Simulation summary

Compound, Symmetry, Case, Method, Remark, Result
TiCd, P4/nmm, "(100) surface, 10.0 Å film", DFT-PBEsol, -, avg. NN distance r_NN 2.762 Å; film thickness measured between the outermost atomic centers 8.793 Å; shortest interatomic distance d_min 2.626 Å
NaBiO₂ (0 0 1) surface, C2/c, 4.8 Å thick layer, DFT-PBE, -, avg. NN distance r_NN 2.148 Å; film thickness measured between the outermost atomic centers 2.562 Å; shortest interatomic distance d_min 2.042 Å
rock-salt SnSe (1 1 0) surface, -, 8.4 Å thick layer, DFT-PBEsol, -, avg. NN distance r_NN 2.765 Å; film thickness measured between the outermost atomic centers 6.292 Å; shortest interatomic distance d_min 2.765 Å
Ti₃CN₂ (101̄0) surface, P3̄m1, 7.8 Å thick layer, DFT-PBEsol, -, avg. NN distance r_NN 1.971 Å; film thickness measured between the outermost atomic centers 6.544 Å; shortest interatomic distance d_min 1.885 Å
BiTeI, P3m1, "two-dimensional structure, thickness of 3 layers", r2SCAN+D3(BJ), -, avg. NN distance r_NN 3.117 Å; out-of-plane distance between the outermost atoms 17.93 Å; mean layer spacing 7.071 Å
half-Heusler LuNiSb (1 1 0) surface, -, 8.7 Å thick layer, DFT-PBEsol, -, avg. NN distance r_NN 2.580 Å; film thickness measured between the outermost atomic centers 6.774 Å; shortest interatomic distance d_min 2.504 Å
ε-FeSi (0 0 1) surface, P2₁3, 15.6 Å thick layer, DFT-r2SCAN, doubtful, avg. NN distance r_NN 2.265 Å; film thickness measured between the outermost atomic centers 13.99 Å; shortest interatomic distance d_min 2.251 Å
TlBiS₂ (112̄0) surface, R3̄m, 8.3 Å thick layer, DFT-PBE, -, avg. NN distance r_NN 2.721 Å; film thickness measured between the outermost atomic centers 6.720 Å; shortest interatomic distance d_min 2.579 Å